First-principles data

Task: estimate the HSE06@PBE result for Al2InN4Y (space group P-42m, tetragonal) (+1.5% biaxial strain in the (110) plane).
Answer: computed band gap 2.3 eV

Task: estimate the r²SCAN result for HfIn2MgO6 (space group P-3m1, trigonal) (+2.25% uniaxial strain along [11-20], other dimensions held).
Answer: static relative permittivity 21

Task: estimate the rev-vdW-DF2 result for Sc3AlB2N6 (space group Cm) (on the lattice of Ga3AlB2N6) (remark: doubtful).
Answer: hole eff. mass (directional harmonic avg.) 2.247 m_0

Q: What does r²SCAN give for N2Se2VW (space group P4/mmm, tetragonal)?
A: The electronic density of states near the Fermi level (within about 0.2 eV) is 0.423 states/eV per atom, the DOS spin polarization near E_F is 10.39 % and the maximum spin magnetic moment on a single atom is 1.398 μB.